Computed values

Task: estimate the WC result for Ti2PtPdGa2 in P-6m2 (at 16 GPa).
Answer: volume per atom 14 A^3/atom

Task: estimate the rev-vdW-DF2 result for TiKCsF6 in P312, No. 149.
Answer: calculated direct gap Eg,dir 4.922 eV

Task: estimate the HSE06 result for SnFr2Cl4 in I4/mmm, No. 139 (lattice parameters set to Fr2GeCl4 values).
Answer: calculated energy gap 1.5 eV

Q: What does HISS give for Mg5PdIn in P4/mmm?
A: The elastic constant C33 is 75.06 GPa, the elastic constant C44 is 38.64 GPa, the VRH Poisson's ratio is 0.244, the longitudinal wave speed cL in a polycrystal is 4.920 km s⁻¹, the transverse wave speed cT in a polycrystalline solid is 2.862 km s⁻¹ and the θD from elastic constants is 340.6 K.